At the r²SCAN level, SrPtO3 (P63mc) shows a V/N of 15 Å³/atom.
At the r²SCAN level, the (110) surface of GaTi8N4 (I4/m) shows a surface energy γ of 2.1 J/m^2.